DFT results

crystal & space group & functional & cell volume per atom [A^3/atom] \\
\hline
ordered Ga$_{0.8}$Al$_{0.2}$As$_{0.4}$Sb$_{0.6}$ & Cm & r²SCAN+rVV10 & 26.0 \\